First-principles data

crystal; system; theory; remark; atom-projected weight of Ta at the conduction band edge EC [%]; conduction-band-edge spin splitting ΔEc (minority − majority) [eV]
HfS₂ (P-3m1) with Ta replacing 2.08% of the Hf atoms, i.e. 3.1×10²⁰ Ta atoms per cm³; bulk layered crystal, periodic array of neutral dopants, at the undoped r2SCAN+rVV10 lattice, no spin-orbit coupling; TASK on r²SCAN+rVV10 geometries; not checked against measurements; 11; 0.043